DFT results

Formula	Symmetry	Functional	Remark	Magnetic moment [Bohr magnetons per atom]
monoclinic LiMg14InSeS15	P2/m	HSE06	-	0.00
monoclinic LiSnSi3P4	C2/m	r2SCAN+rVV10	-	0.00
monoclinic RbBa2ReO6	P21/c	r2SCAN	-	0.00
monoclinic CdZn2Cl5	C2/m	r2SCAN+rVV10	-	0.00
tetragonal La3RuSbSiO2Cl	P4/nmm	r2SCAN+rVV10	-	0.00
monoclinic Ni5OF8	C2/m	r2SCAN+U	-	0.00
rhombohedral WB4	R-3m	r2SCAN+rVV10	-	0.00
monoclinic Y2Cu5Be2Al3	C2/m	r2SCAN	-	0.00
orthorhombic NiIrSb2	Pnnm	r2SCAN	-	0.00
monoclinic Sc3SbSe2	C2/c	r2SCAN	-	0.00
tetragonal Ir4Al5	I4/mmm	r2SCAN	the magnetic order is undecided	0.12
Mg3Co3(AsO4)4	P21/c	r2SCAN+U	-	0.00